Formula	Space group	Functional	Formation energy from the elements [eV per atom]
LiCd2GaS4	I-4	DFT-HSE06	-0.94
Cs3SO4H	No. 215	SevenNet-l3i5 (machine-learned potential)	-1.45